Computed values

When Pt4B3 (space group No. 15) is calculated with r²SCAN, the second-highest principal plasma energy divided by the highest is 0.97, the solar absorption efficiency of a flat surface is 40 %, the light transmittance τv of a layer of thickness 10 nm under daylight illumination is 23 %, the plasmonic figure of merit −ε′/ε″ at 633 nm is 0.10, the reflectivity R(λ = 633 nm) is 58 % and the reflectance difference between polarizations at 633 nm is 13 points. When Ag2Mg5 (space group No. 72) is calculated with r²SCAN, the second-highest principal plasma energy divided by the highest is 0.94, the solar absorption efficiency of a flat surface is 16 %, the light transmittance τv of a layer of thickness 10 nm under daylight illumination is 25 %, the plasmonic figure of merit −ε′/ε″ at 633 nm is 1.73, the reflectivity R(λ = 633 nm) is 83 % and the reflectance difference between polarizations at 633 nm is 2 points. We ran r²SCAN on Hf5BN4 (space group No. 87) and found that its second-highest principal plasma energy divided by the highest is 0.82, its solar absorption efficiency of a flat surface is 35 %, its light transmittance τv of a layer of thickness 10 nm under daylight illumination is 64 %, its plasmonic figure of merit −ε′/ε″ at 633 nm is 1.27, its reflectivity R(λ = 633 nm) is 64 % and its reflectance difference between polarizations at 633 nm is 5 points. When In4Ni2Dy5 (space group No. 55) is calculated with r2SCAN+rVV10, the second-highest principal plasma energy divided by the highest is 0.60, the solar absorption efficiency of a flat surface is 44 %, the light transmittance τv of a layer of thickness 200 nm under daylight illumination is 0.00 %, the plasmonic figure of merit −ε′/ε″ at 555 nm is 0.00, the reflectivity R(λ = 555 nm) is 52 % and the reflectance difference between polarizations at 555 nm is 2 points. When Nb3Pd (space group Pm-3n) is calculated with r²SCAN, the second-highest principal plasma energy divided by the highest is 1, the solar absorption efficiency of a flat surface is 31 %, the light transmittance τv of a layer of thickness 200 nm under daylight illumination is 0.00 %, the plasmonic figure of merit −ε′/ε″ at 555 nm is 0.29, the reflectivity R(λ = 555 nm) is 67 % and the reflectance difference between polarizations at 555 nm is 0 points. We ran r²SCAN on SnMgPr (space group No. 139) and found that its second-highest principal plasma energy divided by the highest is 1, its solar absorption efficiency of a flat surface is 52 %, its light transmittance τv of a layer of thickness 10 nm under daylight illumination is 30 %, its plasmonic figure of merit −ε′/ε″ at 633 nm is 0.00, its reflectivity R(λ = 633 nm) is 44 % and its reflectance difference between polarizations at 633 nm is 3 points. We ran r²SCAN on YCaSi2 (space group No. 59) and found that its second-highest principal plasma energy divided by the highest is 0.35, its solar absorption efficiency of a flat surface is 55 %, its plasmonic figure of merit −ε′/ε″ at 1064 nm is 0.11, its reflectivity R(λ = 1064 nm) is 60 % and its reflectance difference between polarizations at 1064 nm is 29 points. When Sn7Rh12Sr2 (space group No. 174) is calculated with r²SCAN, the second-highest principal plasma energy divided by the highest is 0.64, the solar absorption efficiency of a flat surface is 40 %, the light transmittance τv of a layer of thickness 10 nm under daylight illumination is 27 %, the plasmonic figure of merit −ε′/ε″ at 633 nm is 0.26, the reflectivity R(λ = 633 nm) is 58 % and the reflectance difference between polarizations at 633 nm is 0 points. When InAuAg2 (space group No. 139) is calculated with r²SCAN, the second-highest principal plasma energy divided by the highest is 1, the solar absorption efficiency of a flat surface is 17 %, the light transmittance τv of a layer of thickness 10 nm under daylight illumination is 26 %, the plasmonic figure of merit −ε′/ε″ at 350 nm is 0.78, the reflectivity R(λ = 350 nm) is 53 % and the reflectance difference between polarizations at 350 nm is 24 points. When Sn3MgCa4 (space group No. 140) is calculated with r2SCAN+rVV10, the second-highest principal plasma energy divided by the highest is 0.53, the solar absorption efficiency of a flat surface is 54 %, the light transmittance τv of a layer of thickness 200 nm under daylight illumination is 0.00 %, the plasmonic figure of merit −ε′/ε″ at 555 nm is 0.00, the reflectivity R(λ = 555 nm) is 51 % and the reflectance difference between polarizations at 555 nm is 0 points. When V7W (space group Im-3m) is calculated with r²SCAN, the second-highest principal plasma energy divided by the highest is 0.83, the solar absorption efficiency of a flat surface is 36 %, the light transmittance τv of a layer of thickness 10 nm under daylight illumination is 19 %, the plasmonic figure of merit −ε′/ε″ at 633 nm is 0.00, the reflectivity R(λ = 633 nm) is 53 % and the reflectance difference between polarizations at 633 nm is 1 points. When Bi4As3S (space group No. 6) is calculated with r²SCAN, the second-highest principal plasma energy divided by the highest is 0.95, the solar absorption efficiency of a flat surface is 30 %, the light transmittance τv of a layer of thickness 10 nm under daylight illumination is 8 %, the plasmonic figure of merit −ε′/ε″ at 633 nm is 0.29, the reflectivity R(λ = 633 nm) is 74 % and the reflectance difference between polarizations at 633 nm is 5 points. We ran r2SCAN+rVV10 on SnNi2Ti2 (space group No. 136) and found that its second-highest principal plasma energy divided by the highest is 0.86, its solar absorption efficiency of a flat surface is 40 %, its light transmittance τv of a layer of thickness 200 nm under daylight illumination is 0.00 %, its plasmonic figure of merit −ε′/ε″ at 555 nm is 0.08, its reflectivity R(λ = 555 nm) is 58 % and its reflectance difference between polarizations at 555 nm is 7 points. When Al4Dy3 (space group No. 115) is calculated with r²SCAN, the second-highest principal plasma energy divided by the highest is 1, the solar absorption efficiency of a flat surface is 42 %, the light transmittance τv of a layer of thickness 200 nm under daylight illumination is 0.00 %, the plasmonic figure of merit −ε′/ε″ at 555 nm is 0.01, the reflectivity R(λ = 555 nm) is 49 % and the reflectance difference between polarizations at 555 nm is 1 points. When Nb5SiB2 T2 phase is calculated with r²SCAN, the second-highest principal plasma energy divided by the highest is 1, the solar absorption efficiency of a flat surface is 44 %, the light transmittance τv of a layer of thickness 10 nm under daylight illumination is 21 %, the plasmonic figure of merit −ε′/ε″ at 350 nm is 0.00, the reflectivity R(λ = 350 nm) is 49 % and the reflectance difference between polarizations at 350 nm is 3 points. We ran r²SCAN on Sr5Ti5O13 (space group P-1) and found that its second-highest principal plasma energy divided by the highest is 0.65, its solar absorption efficiency of a flat surface is 79 %, its light transmittance τv of a layer of thickness 10 nm under daylight illumination is 84 %, its plasmonic figure of merit −ε′/ε″ at 633 nm is 0.00, its reflectivity R(λ = 633 nm) is 10 % and its reflectance difference between polarizations at 633 nm is 3 points.